Calculated properties

[r2SCAN meta-GGA] TbS (Fm-3m) (remark: without LO-TO splitting): highest phonon wavenumber at q = 0 (without LO–TO splitting) = 277 cm⁻¹
[r2SCAN meta-GGA] orthorhombic NdYbS3 (Cmcm), 600 K: intragranular κ_lat along the a axis (grain size 100 nm) = 1.6 W/m-K, b-axis lattice thermal conductivity of a single 100 nm grain = 0.73 W/m-K, κ_L ∥ c (within one 100 nm grain) = 0.77 W/m-K
[r2SCAN meta-GGA] Ag2Cr2TiS6 (P-31m): rms thermal displacement of Ag atoms parallel to c at 298 K = 0.111 Å, 298 K rms displacement ⟨u_⊥c²⟩^(1/2) of silver atoms = 0.237 Å, rms thermal displacement of Cr atoms parallel to c at 298 K = 0.099 Å, 298 K rms displacement ⟨u_⊥c²⟩^(1/2) of chromium atoms = 0.084 Å, rms thermal displacement of Ti atoms parallel to c at 298 K = 0.119 Å, 298 K rms displacement ⟨u_⊥c²⟩^(1/2) of titanium atoms = 0.156 Å
[r2SCAN meta-GGA] rhombohedral AgBi2RuO6 (R3), 300 K: wavenumber below which modes carry 50% of the heat in a polycrystal with 100 nm grains = 36 cm⁻¹, wavenumber below which modes carry 90% of the heat in a polycrystal with 100 nm grains = 248 cm⁻¹
[r2SCAN with spin–orbit coupling] triclinic CaAsO3 (P-1), conduction-band electrons: 300 K Seebeck coefficient when doped to 1e+18 carriers per cubic centimeter = -645 μV K⁻¹, 300 K Seebeck coefficient when doped to 1e+19 carriers per cubic centimeter = -447 μV K⁻¹, 300 K Seebeck coefficient when doped to 1e+20 carriers per cubic centimeter = -253 μV K⁻¹, 300 K Seebeck coefficient when doped to 1e+21 carriers per cubic centimeter = -93 μV K⁻¹
[r2SCAN meta-GGA] Sm3Rh2 (R-3): bulk resistivity at room temperature = 170.0 μΩ·cm
[r2SCAN with spin–orbit coupling] Sr3Mo2N6 (Imm2), electrons: 900 K Seebeck coefficient when doped to 1e+18 carriers per cubic centimeter = -646 μV K⁻¹, 900 K Seebeck coefficient when doped to 1e+19 carriers per cubic centimeter = -449 μV K⁻¹, 900 K Seebeck coefficient when doped to 1e+20 carriers per cubic centimeter = -255 μV K⁻¹, 900 K Seebeck coefficient when doped to 1e+21 carriers per cubic centimeter = -86 μV K⁻¹
[r2SCAN meta-GGA] CaGa2Sb2O7 (R32): frequency of the strongest IR mode = 612 cm⁻¹, intensity of the strongest IR band = 1957 km/mol, total integrated IR intensity = 7162 km/mol, maximum polar LO phonon wavenumber = 895 cm⁻¹
[r2SCAN meta-GGA] tetragonal Pd(BF4)F (P4/n): ΔE_f = -2.33 eV/atom
[r2SCAN and HSE06] trigonal PdSb2O6 (P-31m): ε_∞ = 4.48, ε_ionic = 5.09, refractive index n = 2.12, optical birefringence = 0.095, below-bandgap Fresnel reflectance = 0.128, electronic dipole polarizability = 14.2 Å³ per formula unit
[r2SCAN+U] monoclinic Ni2P5O15 (P2/c): average self-force constant of Ni = 183 N/m, average self-force constant of P = 903 N/m, average self-force constant of O = 375 N/m
[r2SCAN+rVV10] orthorhombic Ca3Te2Se (Immm): average self-force constant of Ca = 69 N/m, average self-force constant of Te = 83 N/m, average self-force constant of Se = 68 N/m
[r2SCAN meta-GGA] tetragonal Sc2WO6 (P4_2/mnm): thermal expansion contribution to the band gap temperature coefficient at 300 K = -0.04 meV/K, zero-point lattice expansion (ZPLE) contribution to the band gap ZPR = -17 meV, ΔE_g(300 K) from thermal expansion (incl. zero-point) = -22 meV
[r2SCAN meta-GGA] triclinic RbY(SeO3)Cl2 (P-1): electron–LO-phonon coupling constant α_e = 16.1, Fröhlich α (holes) = 12.8, averaged LO-phonon energy E_LO = 32 meV
[HSE06 with spin–orbit coupling] monoclinic Sr2Bi2O2S3 (C2/m): undoped thermopower S at 900 K with relaxation time inversely proportional to the DOS = 500 μV K⁻¹
[r2SCAN meta-GGA] tetragonal Zr2Sb (I4/mmm): rms thermal displacement of Zr atoms parallel to c at 298 K = 0.070 Å, 298 K rms displacement ⟨u_⊥c²⟩^(1/2) of zirconium atoms = 0.097 Å, rms thermal displacement of Sb atoms parallel to c at 298 K = 0.067 Å, 298 K rms displacement ⟨u_⊥c²⟩^(1/2) of antimony atoms = 0.084 Å
[r2SCAN meta-GGA] yavapaiite-type BaGe(PO4)2, 600 K: median group velocity v_g of the heat carriers in the most thermally resistive direction = 2.3 km s⁻¹, median lifetime of the phonons responsible for heat conduction along the hardest heat-flow direction = 2.3 ps
[r2SCAN+rVV10] orthorhombic TlPbPSe4 (Pna2_1): mean atomic volume = 28.1 A^3/atom
[r2SCAN with spin–orbit coupling] orthorhombic Sr2MgSbAs (Cmc2_1), holes in the valence band: 900 K Seebeck coefficient when doped to 1e+18 carriers per cubic centimeter = 629 μV K⁻¹, 900 K Seebeck coefficient when doped to 1e+19 carriers per cubic centimeter = 441 μV K⁻¹, 900 K Seebeck coefficient when doped to 1e+20 carriers per cubic centimeter = 251 μV K⁻¹, 900 K Seebeck coefficient when doped to 1e+21 carriers per cubic centimeter = 97 μV K⁻¹
[r2SCAN meta-GGA] Li5ReO6 (C2/m), at 300 K: lattice thermal conductivity = 3.6 W/m-K, lattice thermal conductivity κ_pure of isotopically pure material = 3.6 W/m-K, phonon thermal conductivity for a grain size of 100 nm = 2.9 W/m-K, phononic thermal diffusivity = 1.0 mm²/s, C_V = 3.57 MJ/(m³ K), heat-capacity-weighted phonon–phonon linewidth in per cent of frequency = 5.6
[r2SCAN meta-GGA] SrSnS3 (Pnma): averaged LO-phonon energy E_LO = 33 meV
[r2SCAN meta-GGA] triclinic Li8Nb2O9 (P-1): electron–LO-phonon coupling constant α_e = 4.43, electron polaron stabilization energy = 393 meV, averaged LO-phonon energy E_LO = 82 meV
[r2SCAN with spin–orbit coupling] orthorhombic SrAu2SnS4 (I222), holes in the valence band (remark: The undoped crystal's own electrons and holes change the coefficient by 10 μV/K or more up to 10¹⁸ per cm³ at 900 K, and the second set's often at heavier doping and lower temperature too. Those values hang on the gap, and on giving electrons and holes the same relaxation time. r2SCAN usually makes a gap too narrow. HSE06 gives these bands a gap of 1.50 eV): 300 K Seebeck coefficient when doped to 1e+18 carriers per cubic centimeter = 454 μV K⁻¹, 300 K Seebeck coefficient when doped to 1e+19 carriers per cubic centimeter = 259 μV K⁻¹, 300 K Seebeck coefficient when doped to 1e+20 carriers per cubic centimeter = 94 μV K⁻¹, 300 K Seebeck coefficient when doped to 1e+21 carriers per cubic centimeter = 19 μV K⁻¹
[r2SCAN meta-GGA] monoclinic Zr2NiP (P2_1/m): square root of the a-axis mean-square displacement of P at 298 K = 0.070 Å, b-axis RMS displacement of P at 298 K = 0.062 Å, rms thermal displacement of P atoms parallel to c at 298 K = 0.069 Å
[r2SCAN with spin–orbit coupling] K3YV2O8 (P-3m1), electrons: peak τ-scaled power factor σS²/τ at 300 K = 10 ×10¹⁰ W/(m K² s), peak τ-scaled power factor σS²/τ at 600 K = 22 ×10¹⁰ W/(m K² s), peak τ-scaled power factor σS²/τ at 900 K = 27 ×10¹⁰ W/(m K² s)
[r2SCAN meta-GGA] RaF2 (Fm-3m): calculated band gap = 6.61 eV
[r2SCAN and HSE06] AgMgP2O7 (C2): elastic stiffness constant C44 = 73.6 GPa, elastic stiffness constant C55 = 66.7 GPa, elastic stiffness constant C66 = 42.1 GPa, elastic stiffness constant C15 = 8.3 GPa, elastic stiffness constant C25 = 32.5 GPa, elastic stiffness constant C35 = 32.3 GPa
[HSE06 with spin–orbit coupling] orthorhombic HgZn3Se4 (Pmn2_1), holes in the valence band: peak τ-scaled power factor σS²/τ at 300 K = 5.2 ×10¹⁰ W/(m K² s), peak τ-scaled power factor σS²/τ at 600 K = 16 ×10¹⁰ W/(m K² s), peak τ-scaled power factor σS²/τ at 900 K = 30 ×10¹⁰ W/(m K² s)
[HSE06 hybrid DFT] hexagonal Ta5N6 (P6_3/mcm), nitrogen 1s core state: electron binding energy with the Fermi level taken as zero = 397.48 eV
[r2SCAN with spin–orbit coupling] trigonal Ag3Co(CN)6 (P-31m), conduction-band electrons: 600 K Seebeck coefficient when doped to 1e+18 carriers per cubic centimeter = -751 μV K⁻¹, 600 K Seebeck coefficient when doped to 1e+19 carriers per cubic centimeter = -552 μV K⁻¹, 600 K Seebeck coefficient when doped to 1e+20 carriers per cubic centimeter = -354 μV K⁻¹, 600 K Seebeck coefficient when doped to 1e+21 carriers per cubic centimeter = -162 μV K⁻¹
[r2SCAN and r2SCAN+rVV10] tetragonal Mg2TeSe (I-42d): refractive index n_⊥ for polarisation normal to c = 2.161, refractive index for light polarized along the c axis = 2.163
[r2SCAN meta-GGA] MgAgAs-type ErPdSb, 600 K: median mean free path of heat carriers = 15 nm, median group velocity of heat-carrying phonons = 2.1 km s⁻¹, median relaxation time of heat-carrying phonons = 6.8 ps